We ran r2SCAN+rVV10 on Bi<sub>3</sub>Ni<sub>6</sub>S<sub>5</sub> [Cm, No. 8] and found that its density is 7.89 g/cm^3, its decomposition energy (negative if stable) is 62 meV atom⁻¹, its energy of cohesion is 4.07 eV per atom and its Fermi-level density of states is 0.45 per eV per atom.